Simulation summary

We ran transition-state theory on RPBE//r2SCAN+rVV10 on the ligand transfer F* + SiBr(CH3)3 → Br* + SiF(CH3)3, which hands Br to a top Si atom (originally bonded to 3 O and 1 F) on α-cristobalite SiO2(101) with 4.9 F per nm² (1.63 nm² cell) (remark: r2SCAN+rVV10 missed its lab check on barriers) and found that its log10 of the pseudo-first-order rate constant in s⁻¹ per free site, from the gas at 1 Torr and 150 °C is -28.2, its log10 of the pseudo-first-order rate constant in s⁻¹ per free site, from the gas at 1 Torr and 250 °C is -22.7 and its log10 of the pseudo-first-order rate constant in s⁻¹ per free site, from the gas at 1 Torr and 350 °C is -18.9.
When Tc on Cd's site in zinc-blende CdTe (F-43m) (net spin 4 μB at charge +1 and 5 μB at charge 0) is calculated with HISS (remark: the spin is unsure; such barriers missed their lab check, and real ones can be far lower), the classical electron-capture energy barrier from the crossing of the configuration-coordinate curves, initial charge +1 is 1.23 eV.